Q: What does rev-vdW-DF2 give for the reaction Ru(acac)3* → Ru(acac)2* + acac* on Ru(0001) precovered with 0.6 acac per nm² (1.59 nm² cell, acac: acetylacetonate) (remark: this method missed its lab check on clean surfaces' barriers; the barrier may be too high, as the path starts above the reactants' lowest state; DFT didn't follow the whole path; the clean surface's value is doubtful)?
A: The ΔΔE_TS (covered − clean, each vs. gas phase) is 0.84 eV.

Q: What does r2SCAN+rVV10//rev-vdW-DF2 give for MoCl2* dissociation to MoCl* + Cl* on Cl/Mo(110) with an initial coverage of 7.1 Cl atoms/nm² (1.12 nm² cell) (remark: the same calculation in rev-vdW-DF2 missed its lab check on clean surfaces' barriers; the saddle has no imaginary mode on a rigid slab; the layer rearranges into a higher form than its reference, and a lower one may exist)?
A: The ΔΔE_TS (covered − clean, each vs. gas phase) is 2.00 eV.

Q: What does r2SCAN+rVV10//rev-vdW-DF2 give for the reaction Co(CH2CHCH2)(CO)3* → Co(CH2CHCH2)(CO)2* + CO* on Co/Si-terminated CoSi(100) precovered with 3.8 CO per nm² (1.56 nm² cell) (remark: the same calculation in rev-vdW-DF2 missed its lab check on clean surfaces' barriers; the barrier may be too high, as the path starts above the reactants' lowest state; an earlier saddle may be higher; the slab's lower magnetic state isn't used; the clean surface's value is doubtful; the clean surface's cell may differ in width)?
A: The ΔΔE_TS (covered − clean, each vs. gas phase) is 0.05 eV.

Q: What does optB88-vdW//rev-vdW-DF2 give for the reaction Cu(dmap)2* → Cu(CH3N(CH3)CH2C(CH3)O)(dmap)* + H* on Al-terminated θ-CuAl2(001) precovered with 21.9 Cu per nm² (1.83 nm² cell, dmap: 1-dimethylamino-2-propoxide) (remark: the same calculation in rev-vdW-DF2 missed its lab check on clean surfaces' barriers; the layer has a lower arrangement that the search missed; the barrier may be far too high, as the path may not begin at the reactant's lowest pose; the surface itself rearranges; the layer rearranges into a lower form than its reference; the layer is metastable; it binds differently on the clean surface)?
A: The ΔΔE_TS (covered − clean, each vs. gas phase) is 0.62 eV.

Q: What does optB88-vdW//rev-vdW-DF2 give for H2 dissociation (H2* → 2 H*) on Rh(111) with 2.5 preadsorbed Cp ligands per nm² (1.57 nm² cell) (remark: the same calculation in rev-vdW-DF2 missed its lab check on clean surfaces' barriers; the clean surface's cell may differ in width; the top lies below the separated reactants or products)?
A: The ΔΔE_TS (covered − clean, each vs. gas phase) is 0.20 eV.

Task: estimate the r2SCAN+rVV10//rev-vdW-DF2 result for the reaction Ir(C2H4)* → Ir* + C2H4* on Ir(111) precovered with 3.9 CO per nm² (1.03 nm² cell) (remark: the same calculation in rev-vdW-DF2 missed its lab check on clean surfaces' barriers; the clean surface was searched harder than the layer; DFT didn't follow the whole path).
Answer: ΔΔE_TS (covered − clean, each vs. gas phase) 0.53 eV

Task: estimate the rev-vdW-DF2 result for the reaction SiH4* → SiH3* + H* on Si-terminated C54-TiSi2(111) precovered with 4.4 CH3CH(CH3)O per nm² (1.36 nm² cell) (remark: this method missed its lab check on clean surfaces' barriers; the layer has a lower arrangement that the search missed; the surface itself rearranges; counts from the reactant's rearranged layer; the top may be too high, as its layer is in a higher form than the reactant's; the search may have missed a lower arrangement of the layer; the clean surface's value is doubtful; it binds differently on the clean surface).
Answer: ΔΔE_TS (covered − clean, each vs. gas phase) 0.88 eV

Q: What does r2SCAN+rVV10//rev-vdW-DF2 give for the reaction Si2H6* → 2 SiH3* on Ni/Si-terminated NiSi(111) precovered with 2.6 Si per nm² (1.16 nm² cell) (remark: the same calculation in rev-vdW-DF2 missed its lab check on clean surfaces' barriers; it binds differently on the clean surface)?
A: The ΔΔE_TS (covered − clean, each vs. gas phase) is 0.32 eV.

Task: estimate the RPBE//rev-vdW-DF2 result for the surface reaction MoOCl4_ad → MoOCl3_ad + Cl_ad on Si-terminated MoSi2(112) (tetragonal phase) in the presence of 19.4 coadsorbed Mo per nm² (1.24 nm² cell) (remark: the saddle has no imaginary mode on a rigid slab; an earlier saddle may be higher; the clean surface's value is doubtful; the top lies below the separated reactants or products).
Answer: ΔΔE_TS (covered − clean, each vs. gas phase) -4.45 eV

Task: estimate the RPBE//rev-vdW-DF2 result for the reaction AlH3(N(CH3)3)* → AlH3* + N(CH3)3* on Al/Ni-terminated NiAl(110) precovered with 12.8 Al per nm² (0.94 nm² cell) (remark: only an estimate, as no saddle converged; the clean surface's value is doubtful).
Answer: ΔΔE_TS (covered − clean, each vs. gas phase) 0.26 eV

Q: What does optB88-vdW//rev-vdW-DF2 give for the reaction Ta((CH3)3CN)(N(CH3)2)3* → Ta((CH3)3CN)(CH3NCH2)(N(CH3)2)2* + H* on Al-terminated Al3Ta(110) precovered with 15.1 H per nm² (1.86 nm² cell) (remark: the same calculation in rev-vdW-DF2 missed its lab check on clean surfaces' barriers; it binds differently on the clean surface)?
A: The ΔΔE_TS (covered − clean, each vs. gas phase) is 1.87 eV.